Computed values

Task: estimate the SevenNet-l3i5 (machine-learned potential) result for Mn on the Si site in Y5Si3 (P63/mcm) (1 in every 12 substituted).
Answer: energy of substitution 2.45 eV

Task: estimate the r²SCAN+SOC result for Y2CuAl3 (Cm).
Answer: calculated band gap 0.00 eV

Task: estimate the LDA result for a (110)-oriented FeRhCoGa surface (F-43m) (8.2-Å-thick slab).
Answer: magnetization M 1.13 μB/atom

Task: estimate the PET-MAD-S 1.6 (machine-learned potential) result for Ta3VB4 (Cm).
Answer: average volume per atom 10.7 Å3/atom

Task: estimate the r2SCAN result for a (10-10)-oriented TiPo surface (P63/mmc) (9.7-Å-thick slab).
Answer: γ_surf 0.48 J/m2

Q: What does PBEsol give for In substituting for Ag in Pd5AgP (P4/mmm) (1 in 4)?
A: The energy of substitution is -1.97 eV.

Task: estimate the HSE06 result for a (11-20)-oriented LiHoSe2 surface (R-3m) (4.0-Å-thick slab).
Answer: valence band maximum below the vacuum level 6.10 eV

Q: What does PBEsol give for Ag2HgSnS2Te2 (Fmm2)?
A: The calculated electronic gap between occupied and empty levels is 0.000 eV.